DFT results

| Crystal | Case | Theory | Remark | Energy relative to the polar Pca21 film [meV per formula unit] |
|---|---|---|---|---|
| yttrium-doped tetragonal HfO2 (space group P42/nmc) with Y on 6.25% of its cation sites and compensating vacancies on 1.56% of its O sites | film constrained in plane to the (001) net of the polar phase, biaxially strained by -3%, own lowest-energy orientation, alloy modeled by one Hf30Y2O63 SQS | DFT-r2SCAN | the same calculation in r2SCAN+rVV10 missed its lab check | 18.4 |
| calcium-doped tetragonal Hf0.5Zr0.5O2 (space group P42/nmc) with Ca on 6.25% of its cation sites and compensating vacancies on 3.12% of its O sites | film constrained in plane to the (001) net of the polar phase, biaxially strained by 0%, own lowest-energy orientation, alloy modeled by one Hf15Zr15Ca2O62 SQS | DFT (LDA) | the same calculation in r2SCAN+rVV10 missed its lab check; the tetragonal cell is distorted, and is tetragonal only on average | -13.5 |
| ZrO2 in the monoclinic P21/c phase | film constrained in plane to the (101) net of the polar phase, biaxially strained by -2%, in its own energetically favored orientation | HSE06 on r2SCAN+rVV10 geometries | not checked against measurements; the monoclinic phase is strongly distorted | 0.0 |
| tetragonal (P42/nmc) HfO2 with Er on 6.25% of the cation sites and compensating vacancies on 1.56% of the O sites | clamped to the polar phase's (001) plane at 0% biaxial strain, in its own lowest orientation, one quasi-random Hf30Er2O63 cell | DFT-PBEsol | the same calculation in r2SCAN+rVV10 missed its lab check; the tetragonal cell is distorted, and is tetragonal only on average | 44.5 |
| strontium-doped HfO2 in the polar Pca2_1 phase, Sr on 6.25% of cation sites with compensating V_O on 3.12% of O sites | film constrained in plane to the (111) net of the polar phase, biaxially strained by -2%, own lowest-energy orientation, alloy modeled by one Hf30Sr2O62 SQS | DFT (LDA) | not checked against measurements | 0.0 |
| lanthanum-doped ZrO2 in the polar Pca2_1 phase, La on 6.25% of cation sites with compensating V_O on 1.56% of O sites | film constrained in plane to the (001) net of the polar phase, biaxially strained by +1%, own lowest-energy orientation, alloy modeled by one Zr30La2O63 SQS | DFT-PBEsol | not checked against measurements | -4.9 |
| non-polar orthorhombic (Pbcn) HfO2 with Al on 6.25% of the cation sites and Nb on 6.25% of the cation sites | clamped to the polar phase's (001) plane at 0% biaxial strain, in its own lowest orientation, one quasi-random Hf28Al2Nb2O64 cell | HSE06 on r2SCAN+rVV10 geometries | not checked against measurements | -12.0 |
| P21/c monoclinic phase of Hf0.5Zr0.5O2 with Sn dopants occupying 6.25% of cation sites | film constrained in plane to the (001) net of the polar phase, biaxially strained by +2%, own lowest-energy orientation, alloy modeled by one Hf15Zr15Sn2O64 SQS | DFT-PBEsol | not checked against measurements | -80.1 |
| La-doped m-HfO2 (P21/c), 12.5 cat% La, with 3.12% compensating O vacancies | film constrained in plane to the (001) net of the polar phase, biaxially strained by 0%, own lowest-energy orientation, alloy modeled by one Hf28La4O62 SQS | r2SCAN+rVV10 | not checked against measurements | 4.1 |
| Pca2₁ ZrO2 with Al on 6.25% and Ta on 6.25% of the cation sites | film constrained in plane to the (001) net of the polar phase, biaxially strained by 0%, own lowest-energy orientation, alloy modeled by one Zr28Al2Ta2O64 SQS | DFT (LDA) | not checked against measurements | 0.0 |
| Sc-doped m-HfO2 (P21/c), 6.25 cat% Sc, with 1.56% compensating O vacancies | film constrained in plane to the (001) net of the polar phase, biaxially strained by -1%, own lowest-energy orientation, alloy modeled by one Hf30Sc2O63 SQS | HSE06 on r2SCAN+rVV10 geometries | not checked against measurements | -55.1 |
| antipolar orthorhombic (Pbca) ZrO2 with Ga on 12.5% of the cation sites and compensating vacancies on 3.12% of the O sites | clamped to the polar phase's (111) plane at 0% biaxial strain, in its own lowest orientation, one quasi-random Zr28Ga4O62 cell | DFT-r2SCAN | not checked against measurements; the polar phase is strongly distorted | 38.8 |
| Pca2₁ HfO2 with 12.5% Ti on the cation sites | film constrained in plane to the (001) net of the polar phase, biaxially strained by +2%, own lowest-energy orientation, alloy modeled by one Hf28Ti4O64 SQS | DFT-PBEsol | not checked against measurements | -12.4 |
| antipolar orthorhombic (Pbca) Hf0.5Zr0.5O2 with Y on 12.5% of the cation sites and compensating vacancies on 3.12% of the O sites | clamped to the polar phase's (111) plane at +2% biaxial strain, in its own lowest orientation, one quasi-random Hf14Zr14Y4O62 cell | r2SCAN+rVV10 | not checked against measurements; the polar phase is strongly distorted | -8.8 |
| monoclinic P21/c ZrO2 with uncompensated V_O on 1.56% of the O sites | sharing the in-plane lattice of the polar phase's (111) film at +2% biaxial strain, in the orientation where its own energy is lowest, Zr32O63 computational cell | DFT-PBEsol | not checked against measurements | -18.9 |
| monoclinic (P21/c) Hf0.5Zr0.5O2 with Sr on 3.12% of the cation sites and compensating vacancies on 1.56% of the O sites | clamped to the polar phase's (001) plane at -3% biaxial strain, in its own lowest orientation, one quasi-random Zr16Hf15SrO63 cell | DFT-PBEsol | not checked against measurements | -30.0 |
| beryllium-doped tetragonal HfO2 (space group P42/nmc) with Be on 3.12% of its cation sites and compensating vacancies on 1.56% of its O sites | film constrained in plane to the (111) net of the polar phase, biaxially strained by 0%, own lowest-energy orientation, alloy modeled by one Hf31BeO63 SQS | DFT (LDA) | the same calculation in r2SCAN+rVV10 missed its lab check; the tetragonal cell is distorted, and is tetragonal only on average | 20.6 |
| Be-doped m-Hf0.5Zr0.5O2 (P21/c), 3.12 cat% Be, with 1.56% compensating O vacancies | film constrained in plane to the (111) net of the polar phase, biaxially strained by -2%, own lowest-energy orientation, alloy modeled by one Zr16Hf15BeO63 SQS | r2SCAN+rVV10 | not checked against measurements; the monoclinic phase is strongly distorted | 0.7 |
| anion-doped polar o-Hf0.5Zr0.5O2 with 3.12% of the anion sites occupied by N and 1.56% of the O sites vacant as charge compensation | film constrained in plane to the (001) net of the polar phase, biaxially strained by -2%, own lowest-energy orientation, alloy modeled by one Hf16Zr16O61N2 SQS | DFT (LDA) | not checked against measurements | -27.0 |
| polar orthorhombic (Pca21) HfO2 with La on 6.25% of the cation sites and compensating vacancies on 1.56% of the O sites | clamped to the polar phase's (111) plane at 0% biaxial strain, in its own lowest orientation, one quasi-random Hf30La2O63 cell | HSE06 on r2SCAN+rVV10 geometries | not checked against measurements | 0.0 |
| monoclinic (P21/c) ZrO2 with N on 3.12% of the anion sites and compensating vacancies on 1.56% of the O sites | clamped to the polar phase's (001) plane at -2% biaxial strain, in its own lowest orientation, Zr32O61N2 cell | r2SCAN+rVV10 | not checked against measurements | -28.7 |